Computed values

crystal  space group  system  theory  remark  result
zinc-blende indium phosphide  F-43m  palladium dopant on an indium site, net magnetization 2 μB (q = +1), 3 μB (q = 0)  DD-r²SCAN  the same atoms are lower as another defect; the spin is unsure; such values missed their lab check  vertical emission energy for radiative electron capture at charge state +1 1.21 eV; vertical electron photoionization energy of the defect in charge state 0 1.40 eV; classical (Franck-Condon) emission energy for radiative hole capture at charge 0 0.08 eV; E_opt (vertical), hole photoionization to the valence band from charge +1 0.27 eV
1T-hafnium disulfide  P-3m1  interstitial palladium  r²SCAN+rVV10 with HSE06 band edges  a lower state may be missing; a charge may not be stable; such peaks were too low in GaN  Eem (radiative e⁻ capture, initial charge +1) 0.55 eV
stibnite Sb2S3  Pnma  interstitial Ru  r²SCAN+rVV10  -  net atomic charge of Ru from Bader analysis, defect charge state +6 0.67 e; net atomic charge of Ru from Bader analysis, defect charge state +3 0.64 e; net atomic charge of Ru from Bader analysis, defect charge state +2 0.50 e; net atomic charge of Ru from Bader analysis, defect charge state -2 0.18 e; net atomic charge of Ru from Bader analysis, defect charge state -4 -0.19 e
Si4O5N2 on (001) silicon  -  Si dangling bond (backed by three Si, a centre of the Pb family) with As in place of the Si near the interface, 0.9 Å on the silicon side of interface no. 1  HISS  one site in one model; shallow levels aren't counted  stable defect charge state q from VBM to CBM of Si 0.00 e
gaseous MoF3  -  name: molybdenum trifluoride  binary-encounter-Bethe (BEB) theory on G0W0 levels//ωB97X-D3(BJ)  not checked against measurements  peak electron-impact TICS 8.33 Å²; electron kinetic energy at the ionisation cross-section peak (E_peak) 104 eV
amorphous gallium-zinc oxide (2:1 Ga:Zn)  -  O atom (bonded to 2 Ga and 1 Zn; 3.64 Å from the defect) at an O vacancy holding one H (charge +1; as H on metal; the missing O was bonded to 2 Ga and 1 Zn; nearest metals Ga at 1.7 Å, Zn at 1.8 Å, Ga at 3.0 Å, Zn at 3.3 Å and Ga at 3.5 Å)  r²SCAN  not checked against measurements; a learned potential made the glass; without the cell's charged background, about 0.2 eV higher per unit of positive charge; with the core hole its sign may differ  initial-state contribution to the O 1s binding energy shift from the average over O atoms in the defect-free film 0.07 eV; initial-state O 1s core-level binding energy shift relative to the same atom in the defect-free structure -0.06 eV
V-doped Σ3 (111)[1-10] symmetric tilt grain boundary in bcc Mo  -  1 solute atom per 0.69 nm²  r²SCAN  this method missed its lab check  min E_seg vs. substitutional solute in bulk Mo (E_seg < 0: segregation favored) -0.01 eV
gaseous BBr3(NHMe2)⁻  -  doublet, in loosely held pieces, anion of: tribromo(dimethylamine)boron  ωB97X-D3(BJ)  -  zero-point energy EZP 2.781 eV
cubic AuAl2 (purple plague)  Fm-3m  freestanding 1.7 nm thick membrane with (110) surface orientation, made, 8-layer slab  RPBE on rescaled r²SCAN geometries  -  Fermi-level DOS per atom 0.348 states/(eV atom)
reactant complex of the gas-phase reaction Ru(cyclo[CHCHCHCHN])(EtCp) + C6H5OH → Ru(OC6H5)(cyclo[CHCHCHCHN]) + EtCpH  -  singlet; second reactant: a molecular model of a phenolic hydroxyl; surface modeled: an oxidised carbon mask, or a resist; EtCpH: 1-ethylcyclopentadiene  ωB97X-D3(BJ)  -  hydrogen–carbon distance for the bond that the reaction forms 4.39 Å; MBO of the H–C bond that forms in the reaction 0.00
fluorine-on-oxygen substitutional defect in InGaZnO4 (amorphous)  -  first shell of the O site before the defect is introduced: Ga at 2.02 Å, In at 2.11, 2.16 and 2.29 Å  r²SCAN  a learned potential made the glass; not checked against measurements; one site in one model  Fermi level, counted upwards from the conduction band minimum, at which the ion takes two electrons and parts into a neutral O vacancy and a distant ion (charge +1) 0.83 eV
H2O2 adsorbed on hydroxylated wurtzite ZnO(0001), with 5.6 bridging OH per nm²  -  coverage 0.92 per nm², intact  r²SCAN+rVV10  the slab has an unscreened polarization field; at best metastable, as a reacted form is lower in r2SCAN+rVV10; a bond of the surface opens  slab deformation energy 1.26 eV; adsorbate distortion energy 0.78 eV; interaction energy between the distorted adsorbate and distorted surface -3.65 eV; change in nonlocal dispersion energy on adsorption -0.16 eV; ΔZPVE upon adsorption -0.02 eV; maximum adsorbate vibrational wavenumber (harmonic approximation) 1757 cm⁻¹
Ga_As near the interface of Al2O3-capped, cation-terminated In0.5Ga0.5As(001)  -  site bound to 2 Ga and 2 In in In0.5Ga0.5As, 7.9 Å from interface 2, where its lower cation-terminated (001) face meets Al2O3  HSE06  one site in one model; one charge is only metastable; this method missed its lab check  trap energy ET − Ev in In0.5Ga0.5As band-edge reference, vertical transition +1 → 0 0.18 eV; reorganisation energy released in charge state 0 after vertical charge transition from +1 0.23 eV; 1D configuration coordinate offset ΔQ, charge states +1/0 5.3 amu^½ Å
a-In–Ga–Zn–O with cation ratio In:Ga:Zn = 1:4:1  -  Ga atom (neighbours O at 1.85, 1.88 and 1.90 Å; H at 2.07 Å; nearest metal Ga at 2.92 Å; 1.83 Å from the defect) with the most spin in its sphere at an O vacancy holding one H (charge 0; as H on metal; the missing O was bonded to 2 Ga and 1 Zn; nearest metals Ga at 1.8 Å, Ga at 1.9 Å, Zn at 2.1 Å, Zn at 3.5 Å and In at 3.7 Å)  LAK on r²SCAN geometries  not checked against measurements; a learned potential made the glass; it may ionize in a larger cell; the isotropic part lacks core polarization; this form is never the stable one in HSE06  ⁶⁹Ga Fermi-contact hyperfine constant 2910 MHz; principal ⁶⁹Ga hyperfine coupling constant of smallest magnitude 2841 MHz; intermediate-magnitude principal component of the gallium-69 hyperfine interaction 2845 MHz; largest-magnitude principal component of the gallium-69 hyperfine interaction 3046 MHz
a-In–Ga–Zn–O with cation ratio In:Ga:Zn = 3:2:1  -  In atom (with a share of the trapped electrons; neighbours O at 2.15, 2.21, 2.28 and 2.58 Å; nearest metal In at 2.79 Å; 4.69 Å from the defect) at interstitial H (charge -1; as a hydroxyl; nearest metals Ga at 2.4 Å, In at 2.8 Å, In at 3.0 Å, In at 3.2 Å and Ga at 3.2 Å)  r²SCAN  not checked against measurements; a learned potential made the glass; it may ionize in a larger cell; metals trap two of the electrons, and in HSE06 such forms are almost never as stable as charge +1; includes a lasting rearrangement of the glass; without the cell's charged background, about 0.2 eV higher per unit of positive charge; with the core hole its sign may differ  initial-state contribution to the In 1s binding energy shift from the average over In atoms in the defect-free film 0.60 eV; initial-state In 1s core-level binding energy shift relative to the same atom in the defect-free structure 0.23 eV
a-In–Ga–Zn–O with cation ratio In:Ga:Zn = 10:1:1  -  In atom (with a share of the trapped electrons; neighbours O at 2.25, 2.26, 2.26 and 2.36 Å; nearest metal Zn at 3.04 Å; 1.9 Å from the defect) at an O vacancy with one H 2.6 Å away (charge -1; as H on metal; the missing O was bonded to 3 In; the metals nearest to the vacant site are In at 1.9 Å, In at 2.2 Å, In at 2.3 Å, In at 2.9 Å and Zn at 3.2 Å)  HSE06 on r²SCAN geometries  such values missed their lab check, which had only other elements; a learned potential made the glass; it may ionize in a larger cell; metals trap two of the electrons, and in HSE06 such forms are almost never as stable as charge +1  ¹¹⁵In nuclear quadrupole coupling constant (C_Q) -212 MHz; EFG asymmetry parameter η 0.80
Ir(111) with a quarter monolayer of O adsorbed at fcc hollows in a (2×2) pattern  -  Cl atom (bonded to Si, and to Ir of the surface) of intact adsorbed SiCl2, surface coverage 0.98 nm⁻²  RPBE ΔSCF on r²SCAN+rVV10 geometries  its lab check passed, but had no case like this; a bond of the surface opens  binding energy of the Cl 2p3/2 photoemission line (zero at the Fermi level, calibrated using one measured line) 198.73 eV
hexagonal Ru (ruthenium)  P6_3/mmc  Cu_Ru + C_i defect complex, 96-site cell, d_pair = 1.96 Å, 4 host neighbors in common, CN(C–Ru) = 5  r²SCAN  not checked against measurements  binding energy Eb (positive values indicate an attractive interaction) 0.205 eV
a-In–Ga–Zn–O with cation ratio In:Ga:Zn = 5:1:3  -  In atom (with a share of the trapped electrons; neighbours O at 2.14, 2.19, 2.24 and 2.25 Å; nearest metal In at 2.91 Å; 2.26 Å from the defect) at an O vacancy holding one H (charge -1; as H on metal; the missing O was bonded to 2 In and 2 Zn; nearest metals Zn at 1.7 Å, Zn at 2.0 Å, In at 2.3 Å, In at 2.4 Å and Ga at 3.5 Å)  r²SCAN  such values missed their lab check, which had only other elements; a learned potential made the glass; it may ionize in a larger cell; metals trap two of the electrons, and in HSE06 such forms are almost never as stable as charge +1  ¹¹⁵In nuclear quadrupole coupling constant (C_Q) -202 MHz; EFG asymmetry parameter η 0.86
cubic CuBe  Pm-3m  under (110)[1-11] shear, all other stress components relaxed  RPBE  the same calculation in r2SCAN missed its lab check  ideal shear strength (first maximum of the true stress) 5.06 GPa
wurtzite AlN  P63mc  S on N's site next to Sc on Al's site, charge 0, spin 1/2, about Cs symmetry, nucleus: Sc with 4 N at 2.05 to 2.46 Å and 1 S at 2.39 Å, part of the defect and with the most spin  DD-PBE0 on HSE06 geometries  not checked against measurements  e²qQ/h of ⁴⁵Sc -21.5 MHz
Cu2O  Pn-3m  Cl on O's site next to a vacancy of Cu, charge 0, atom: O with 3 Cu at 1.81 Å, 1.7 Å from the defect  r²SCAN  -  net Bader charge on O in the ground state -1.05 e; change in O Bader charge relative to the perfect crystal 0.05 e
HfI adsorbed on the Hf/N-terminated HfN(100) surface  -  -  RPBE//rev-vdW-DF2  the same calculation in rev-vdW-DF2 missed its lab check  reaction energy of formation from solid hafnium, gaseous HI and gaseous H2 -0.33 eV
the reaction CH3I* → CH3* + I* on Al/Cu-terminated θ-CuAl2(101)  -  -  harmonic transition-state theory on r²SCAN+rVV10//rev-vdW-DF2  the same calculation in rev-vdW-DF2 missed its lab check on barriers  base-10 logarithm of the forward reaction rate constant in s⁻¹ at 200 °C 6.5; base-10 logarithm of the forward reaction rate constant in s⁻¹ at 300 °C 7.5; base-10 logarithm of the forward reaction rate constant in s⁻¹ at 400 °C 8.2; log₁₀(k_−1/s⁻¹), reverse step, per site with θ = 1 for each reacting adsorbate, T = 300 °C -10.3; log10 of the reactive sticking coefficient at 300 °C -3.8
(0001)-oriented α-Al2O3 with a hydroxylated surface, 15.3 bridge-bonded OH per nm²  -  reaction O-H* + Ir(acac)3 → O-Ir(acac)2* + Hacac (first ligand exchange), 1.37 nm² simulation cell  r²SCAN+rVV10  not checked against measurements; a structure isn't fully relaxed  reaction energy at the most stable site found, from separated reactants to separated products 0.45 eV
CuAu-I ordered InGaAs2  P-4m2  S on As's site next to a vacancy of In, In and Ga in alternate (001) planes (the real alloy is mostly random), charge -2  r²SCAN  such values missed their lab check; one k-point can split like atoms by about 0.3 eV  ΔEB(As 3d) w.r.t. perfect bulk (initial-state approx., 1 atom, 2.8 Å from defect center) -0.91 eV; ΔEB(As 3d) relative to the perfect crystal (initial state, mean of 2 atoms 3.0 Å from the defect centre) -0.92 eV; ΔEB(As 3d) relative to the perfect crystal (initial state, mean of 2 atoms 4.1 Å from the defect centre) -0.36 eV; ΔEB(As 3d) relative to the perfect crystal (initial state, mean of 2 atoms 5.1 Å from the defect centre) -0.24 eV
gas-phase addition MoO2(acac)2 + SiH2Cl2 → MoO(SiH2ClO)(acac)2Cl  -  acac: acetylacetonate  r²SCAN-D4//ωB97X-D3(BJ)  not checked against measurements; part of the path wasn't followed, so the barrier may be higher  enthalpy of the singlet transition state relative to the separated reactants at 298 K 32.6 kJ mol⁻¹
Y/W co-doped orthorhombic Pbcn HfO2 with 12.5% Y and 6.25% W on the cation sites  -  fully relaxed Hf26Y4W2O64 supercell, one special quasi-random structure  PBEsol  not checked against measurements  total energy difference with respect to the polar Pca2_1 polymorph 51.5 meV per formula unit
Si–O bond cleavage in Si(OH)3-OSi(OH)2F (a cluster model of SiO2) by HF together with H3O⁺ in aqueous solution  -  3 extra explicit H2O, [preassociated etchant] = 1 M, associative mechanism  LC-ωPBE-D3(BJ)/SMD//B3LYP-D4  this method missed its lab check; the change with temperature is unreliable; a lower path may exist  log10(k_Eyring/s⁻¹) per bond at 80 °C with 1 mol/L pre-associated etchant 1.2
monoclinic HfO2(001) between Ti3AlC(001) electrodes  -  Ti vacancy (in the electrode's outer plane; nearest its centre are C at 2.1 Å, Al at 2.4 Å and Al at 2.6 Å) in a stack  PBEsol on r²SCAN geometries  atoms' shifts narrowly missed their lab check; one small model of the interface; atoms move off their sites; the stack's own moments are left out  defect-induced initial-state ΔEB(Ti 2p) for one atom at a distance of 3.0 Å from the defect center -0.15 eV; defect-induced initial-state ΔEB(Al 2p) for one atom at a distance of 3.1 Å from the defect center 0.01 eV; defect-induced initial-state ΔEB(Hf 4f) for one atom at a distance of 3.4 Å from the defect center 0.03 eV; defect-induced initial-state ΔEB(O 1s) for one atom at a distance of 3.6 Å from the defect center 0.17 eV; defect-induced initial-state ΔEB(Hf 4f) for one atom at a distance of 3.6 Å from the defect center -0.04 eV; defect-induced initial-state ΔEB(Ti 2p) for one atom at a distance of 3.6 Å from the defect center -0.10 eV
the aqueous cleavage of the Ge-Si bond of GeH2(OH)-SiH3 (a cluster model of SiGe) by HF with H3O⁺  -  3 further explicit waters, etchant at 1 mol/L, its parts already together, direct path with no adduct  ωB97M-V/C-PCM//B3LYP-D4  this method missed its lab check; the change with temperature is unreliable; ωB97M-V's barriers for Ge and SiGe are far above those from measured etch rates  log10(k_Eyring/s⁻¹) per bond at 80 °C with 1 mol/L pre-associated etchant -16.8
wurtzite GaN  P63mc  Li on Ga's site next to P on N's site, charge +1, spin 1/2, about C1 symmetry, nucleus: Ga with 3 N at 1.92 to 1.95 Å and 1 P at 2.33 Å, 2.33 Å from the atom with the most spin, mean of 2 alike  DD-PBE0 on HSE06 geometries  this charge is never the stable one; the isotropic part lacks core polarization  Fermi contact term for ⁶⁹Ga 9.13 MHz; axial hyperfine coupling constant b of ⁶⁹Ga (with A∥ = a + 2b) 11.5 MHz